Task: estimate the r2SCAN result for an O atom (bonded to 2 Ga and 1 Zn; 2.94 Å from the defect) at an O vacancy holding one H (charge +1; as H on metal; the missing O was bonded to 3 Ga; nearest metals Ga at 1.7 Å, Ga at 2.7 Å, Zn at 3.2 Å, Ga at 3.3 Å and Zn at 3.5 Å) in amorphous 1:2:1 indium-gallium-zinc oxide (remark: not checked against measurements; a learned potential made the glass; without the cell's charged background, about 0.2 eV higher per unit of positive charge; with the core hole its sign may differ).
Answer: initial-state O 1s core-level binding energy shift relative to the O average in the defect-free film -0.10 eV and initial-state ΔBE(O 1s) vs. the same atom without the defect -0.18 eV

Q: What does ωB97M-V/C-PCM//B3LYP-D4 with no outer waters and a literature proton hydration energy give for the aqueous half-reaction [V(H2O)6]³⁺ + e⁻ ⇌ [V(H2O)6]²⁺ (remark: the same calculation in ωB97M-V/SMD missed its lab check)?
A: The standard electrode potential relative to the standard hydrogen electrode (SHE) is 1.37 V.